Calculated properties

Compound & Case & Method & Remark & Result \\
\hline
NH$_{2}$/NH-terminated β-Si$_{3}$N$_{4}$(0001) (6.0 NH$_{2}$ nm⁻², 6.0 NH nm⁻²) & band of the antisymmetric N-H stretch of weakly hydrogen-bonded NH2 bonded to Si (3 modes per cell) at the reacting site before the step N-H* + RuCp2 → N-Ru(C5H5)* + CpH, slab model with a cell area of 1.5 nm² & PBEsol & such values missed their lab check in r2SCAN+rVV10 & mean harmonic wavenumber weighted by IR intensity 3509 1/cm \\
CN overlayer on RuAl(110) with both Al and Ru exposed & periodic surface cell of 1.01 square nanometres & rev-vdW-DF2 & not checked against measurements; lies above a mixture of thinner and denser layers in rev-vdW-DF2 & Ē_f per adsorbate (θ = 8.9 nm⁻², zero of energy: CH$_{4}$(g), NH$_{3}$(g), H$_{2}$(g)) 2.23 eV \\